Simulation summary

formula, symmetry, case, method, hole mass (harmonic mean over directions) [m_e], energy relative to the unstrained cell [meV/atom], "uniaxial stress, positive in tension [GPa]"
AuCu2I3, P3m1, "+2.4% uniaxial strain along [11-20], other dimensions held", GGA-PBEsol, 0.299, 2.664, 1.294